Calculated properties

Q: What does r2SCAN+rVV10 give for cubic TiC(100) with a hexagonal Hf$_5$Si$_3$(10$\bar{1}$0) overlayer?
A: The separation work is 3.53 J m-2, the minimum atom–atom distance between film and substrate is 2.18 Å and the CPD is -0.749 eV.

Task: estimate the r2SCAN+rVV10 result for rhombohedral KDyS$_2$(0001) with a TiSi$_2$(021) (Cmcm) overlayer (remark: this method failed a lab check: work of separation).
Answer: separation work 0.353 J m-2

Task: estimate the r2SCAN+rVV10 result for trigonal Co$_2$AlSi$_2$(01$\bar{1}$1) with a tetragonal Sn(100) overlayer, coincidence cell 2.
Answer: separation work 1.79 J m-2, minimum atom–atom distance between film and substrate 2.62 Å and CPD -0.554 eV

Task: estimate the r2SCAN+rVV10 result for C15 NdMg$_2$(100) with a fcc Pt(100) overlayer.
Answer: separation work 4.45 J m-2, minimum atom–atom distance between film and substrate 2.57 Å and CPD 2.77 eV

Q: What does r2SCAN+rVV10 give for Fm-3m Ag(100) on P63/mmc InSe(0001) (remark: this method failed a lab check: work of separation)?
A: The separation work is 0.592 J m-2.

Task: estimate the r2SCAN+rVV10 result for Im-3m Mo(110) on Fm-3m Ar(111), fit 2 (remark: this method failed a lab check: work of separation).
Answer: separation work 0.177 J m-2

Task: estimate the r2SCAN+rVV10 result for zinc-blende AlSb(110) with a cubic HfRu(110) overlayer (remark: this method failed a lab check: work of separation).
Answer: separation work 2.42 J m-2

Q: What does r2SCAN+rVV10 give for tetragonal Bi$_2$OS$_2$(001) with an orthorhombic YCuS$_2$(100) overlayer?
A: The separation work is 0.542 J m-2, the minimum atom–atom distance between film and substrate is 2.87 Å and the interface dipole (ID) is 0.426 eV.